formula & space group & system & theory & remark & result \\
\hline
rhombohedral Sb4Se3 & R-3m & - & r2SCAN & doubtful: it includes the strain energy of another functional's geometry & enthalpy of formation -0.18 eV atom⁻¹ \\
trigonal TaNb2MoP4 & P3m1 & - & PET-OMAD-S (machine-learned potential) & without LO-TO splitting & highest phonon wavenumber at q = 0 (without LO–TO splitting) 404 cm^-1 \\
CaAgGa2Ge & I4mm & - & PBEsol & without LO-TO splitting & highest phonon wavenumber at q = 0 (without LO–TO splitting) 226 cm^-1 \\
BaCu2S2 & I41/amd & -3% biaxial strain in the (001) plane, other dimensions held & r2SCAN & - & average nearest-neighbor distance 2.327 Å; shortest Cu–neighbor distance in the first coordination shell 2.133 Å; maximum distance from Cu to its first-shell neighbors 2.133 Å \\
RbNa2F3 & Immm & - & RPA@r2SCAN & doubtful: it includes the strain energy of another functional's geometry & enthalpy of formation -2.90 eV atom⁻¹ \\
MoNi & Pmma & - & revTPSS & - & density of states N(E) averaged over approximately E_F ± 0.2 eV 0.888 states/eV per atom \\
rhombohedral Nb3Mo4 & R3m & - & MS2 & - & calculated bandgap 0.00 eV \\
SiGe2 & Imm2 & - & MACE-MPA-0 (machine-learned potential) & - & average volume per atom 22.2 Å^3/atom \\